gaseous Cu(Me-amd)2, name: bis(N,N'-dimethylacetamidinato)copper | ωB97M-V//ωB97X-D3(BJ) (remark: not checked against measurements) | vertical ionization energy 7.00 eV | anion vertical detachment energy (the anion is rearranged) 3.07 eV
amorphous mixed oxide of indium, gallium and zinc in the atomic proportions 1:4:1, Ga atom (bonded to 4 O; 3.23 Å from the defect) at interstitial H (charge -1; as H on metal; nearest metals In at 1.8 Å, In at 3.0 Å, Ga at 3.1 Å, Ga at 3.2 Å and Ga at 3.2 Å) | r2SCAN (remark: such values missed their lab check; a learned potential made the glass; usually not the lowest form at this charge; includes a lasting rearrangement of the glass) | quadrupole coupling C_Q of ⁷¹Ga 23.3 MHz | field-gradient asymmetry η 0.52
m-hafnium oxide, N–Ca complex (N_O–Ca_Hf), charge -2, spin 1/2, on the O site with 4 Hf at a mean 2.20 Å, about C1 symmetry, nucleus: Hf with 6 O at 2.04 to 2.30 Å and 1 N at 2.14 Å, 2.14 Å from the atom with the most spin | r2SCAN on HSE06 geometries | net spin on the atom (in its Voronoi cell) -0.005 electrons
hexagonal gallium nitride, vacancy–Fe complex (V_Ga–Fe_Ga), net spin 2 μB at charge 0 and 3 μB at charge -1 | HSE06 (remark: the spin is unsure; may be a broken-symmetry spin state) | transition level above valence band (0/-1) 1.44 eV | transition level below conduction band (0/-1) 1.78 eV